Crystal	System	Functional	Remark	ECN(O)	Average bond length of O [Å]
Ga-doped polar orthorhombic Hf0.5Zr0.5O2 (Pca2₁) with Ga on 12.5% of cation sites and charge-compensating vacancies on 3.12% of O sites	(001) film, biaxial strain ε = 0%, one quasi-random cation arrangement in a Hf14Zr14Ga4O62 cell	r2SCAN+rVV10	-	3.2	2.101
lanthanum-doped tetragonal Hf0.5Zr0.5O2 (space group P42/nmc) with La on 12.5% of its cation sites and compensating vacancies on 3.12% of its O sites	in-plane lattice fixed to the polar phase's (001) plane at -2% biaxial strain, most stable orientation of this phase, one Hf14Zr14La4O62 special quasirandom structure	r2SCAN+rVV10	the tetragonal cell is distorted, and is tetragonal only on average	3.3	2.149
polar orthorhombic (Pca21) Hf0.5Zr0.5O2 with Ge on 6.25% of the cation sites	clamped to the polar phase's (001) plane at 0% biaxial strain, in its own lowest orientation, one quasi-random Hf15Zr15Ge2O64 cell	r2SCAN+rVV10	-	3.2	2.110
Ca-doped polar orthorhombic Hf0.5Zr0.5O2 (Pca2₁) with Ca on 6.25% of cation sites and charge-compensating vacancies on 3.12% of O sites	(001) film, biaxial strain ε = -2%, one quasi-random cation arrangement in a Hf15Zr15Ca2O62 cell	r2SCAN+rVV10	-	3.4	2.120
tetragonal polymorph of HfO2 (P42/nmc) with 6.25% of its cation sites taken by Ba and 6.25% by Mo	fully relaxed, single Hf28Ba2Mo2O64 SQS	r2SCAN+rVV10	the tetragonal cell is distorted, and is tetragonal only on average	3.0	2.104
tetragonal ZrO2 (P42/nmc) whose cation sites are 6.25% Y and 6.25% Sc and whose O sites are 3.12% vacant for charge compensation	fully relaxed, single Zr28Y2Sc2O62 SQS	r2SCAN+rVV10	-	3.6	2.168
Pb-doped orthorhombic Pbcn Hf0.5Zr0.5O2 with 3.12% of cation sites doped and charge-compensating O vacancies on 1.56% of O sites	fully relaxed, single Zr16Hf15PbO63 SQS	r2SCAN+rVV10	-	2.9	2.088
Hf0.5Zr0.5O2:Sb (18.8 cat%) in the monoclinic P21/c phase with compensating V_O on 4.69% of sites	fully relaxed, single Hf13Zr13Sb6O61 SQS	r2SCAN+rVV10	-	3.2	2.126
Tm-doped polar orthorhombic Hf0.5Zr0.5O2 (Pca2₁) with Tm on 18.8% of cation sites and charge-compensating vacancies on 4.69% of O sites	fully relaxed, single Hf13Zr13Tm6O61 SQS	r2SCAN+rVV10	the polar phase is strongly distorted	3.4	2.151
Hf0.5Zr0.5O2 in the polar orthorhombic Pca2_1 structure with Sc replacing 6.25% of the cations and O vacancies on 1.56% (compensating) and 1.56% (uncompensated) of the O sites	fully relaxed, single Hf15Zr15Sc2O62 SQS	r2SCAN+rVV10	-	3.4	2.133
HfO2 in the centrosymmetric orthorhombic Pbcn structure with gadolinium and scandium substituting for 6.25% and 6.25% of the cations, respectively, and charge-balancing vacancies at 3.12% of the oxygen positions	fully relaxed, single Hf28Gd2Sc2O62 SQS	r2SCAN+rVV10	-	2.9	2.083
Hf0.5Zr0.5O2:Sc (6.25 cat%) in the monoclinic P21/c phase with compensating V_O on 1.56% of sites	in-plane lattice fixed to the polar phase's (111) plane at 0% biaxial strain, most stable orientation of this phase, one Hf15Zr15Sc2O63 special quasirandom structure	r2SCAN+rVV10	the monoclinic phase is strongly distorted	3.2	2.125
Al-doped polar orthorhombic Hf0.75Zr0.25O2 (Pca2₁) with Al on 12.5% of cation sites and charge-compensating vacancies on 3.12% of O sites	fully relaxed, single Hf21Zr7Al4O62 SQS	r2SCAN+rVV10	-	3.1	2.080
tetragonal (P42/nmc) Hf0.5Zr0.5O2 with Y on 6.25% of the cation sites and compensating vacancies on 1.56% of the O sites	clamped to the polar phase's (001) plane at 0% biaxial strain, in its own lowest orientation, one quasi-random Hf15Zr15Y2O63 cell	r2SCAN+rVV10	the tetragonal cell is distorted, and is tetragonal only on average	3.3	2.146
m-phase ZrO2 (P21/c) containing calcium at 3.12% and tantalum at 6.25% of all cations	fully relaxed, single Zr29Ta2CaO64 SQS	r2SCAN+rVV10	-	3.4	2.136
polar orthorhombic (Pca21) Hf0.5Zr0.5O2 with La on 6.25% of the cation sites and compensating vacancies on 1.56% of the O sites	(111) film at +3% biaxial strain, one quasi-random Hf15Zr15La2O63 cell	r2SCAN+rVV10	-	3.2	2.150
tetragonal (P42/nmc) Hf0.5Zr0.5O2 with Ca on 3.12% of the cation sites and compensating vacancies on 1.56% of the O sites	clamped to the polar phase's (001) plane at -1% biaxial strain, in its own lowest orientation, one quasi-random Zr16Hf15CaO63 cell	r2SCAN+rVV10	-	3.3	2.143
Gd-doped polar orthorhombic Hf0.5Zr0.5O2 (Pca2₁) with Gd on 6.25% of cation sites and charge-compensating vacancies on 1.56% of O sites	in-plane lattice fixed to the polar phase's (111) plane at +3% biaxial strain, most stable orientation of this phase, one Hf15Zr15Gd2O63 special quasirandom structure	r2SCAN+rVV10	-	3.3	2.151
Hf0.5Zr0.5O2 + 3.12 at.% Mg (cation basis), orthorhombic Pbca, antipolar, with 1.56% of O sites empty to balance the dopant charge	in-plane lattice fixed to the polar phase's (111) plane at 0% biaxial strain, most stable orientation of this phase, one Zr16Hf15MgO63 special quasirandom structure	r2SCAN+rVV10	-	3.4	2.139
cation-codoped polar orthorhombic HfO2 containing Sc (9.38% of cation sites) and P (9.38% of cation sites)	fully relaxed, single Hf26Sc3P3O64 SQS	r2SCAN+rVV10	-	2.8	2.006